DFT results

- Ti₃Zn₂O₈ in P4₃32, vanadium atom occupying a Zn lattice site: r²SCAN with HSE06 band edges (remark: further charges may be stable) zero-phonon line (ZPL) for hole capture at q = +2 2.82 eV, relaxation energy for hole capture in charge state +2 1.12 eV, ⟨ħω⟩ (h⁺ capture, initial q = +2) 84 meV, lower limit of the Huang-Rhys parameter for hole capture at q = +2 13.4, ΔEb (classical, nonradiative hole capture, q = +2) 0.65 eV, emission peak energy for radiative hole capture in charge state +2 1.70 eV
- scottyite (Cu₂BaSi₂O₇), (001) slab, outermost layer 2 O, subsurface 2 Cu: r2SCAN meta-GGA m_loc of the uppermost Cu sites 0.51 μ_B
- Mg2Cd3Se5 in I-4m2, Li on Mg's site, in the growth that favours it most: r²SCAN+rVV10 with HSE06 band edges (remark: further charges may be stable) defect formation energy at the valence band maximum (q = +1) 1.12 eV, defect formation energy at the valence band maximum (q = 0) 1.09 eV, defect formation energy at the valence band maximum (q = -1) 1.49 eV
- Cu₄Y₃Ge₄ in Immm, dilute-limit As incorporation: r2SCAN meta-GGA (remark: it replaces Ge) dissolution energy at saturation 0.63 eV, solute-induced volume change -0.6 Å³ per solute atom
- PtCuF₆(01-1) surface in P-1, outermost layer a half-occupied layer of F, subsurface a half-occupied layer of F and 2 F: r2SCAN meta-GGA unoccupied surface-state depth (Ec − Ess) 0.64 eV, tensile surface stress τ averaged over in-plane directions 1.4 N/m
- CrP₂O₇ in P2₁, neutral V_O center, under O-rich growth conditions, 2a site at x = 0.28, y = 0.14, z = 0.01: r²SCAN+U defect formation enthalpy ΔHf 1.39 eV
- monoclinic fergusonite lutetium orthoniobate, Lu_Nb center: r²SCAN with HSE06 band edges (remark: further charges may be stable) (−1/−2) defect level above the top of the valence band 1.41 eV, (−1/−2) defect level below the bottom of the conduction band 3.82 eV
- CaSbSe2F in P4/nmm: r²SCAN+rVV10 layer-to-layer distance in the crystal 14.13 Å, closest interlayer contact distance 3.53 Å